formula  symmetry  functional  calculated bandgap [eV]
intermetallic Fe<sub>2</sub>Pt<sub>3</sub>Pd<sub>7</sub>  C2/m  DFT-LDA  0.0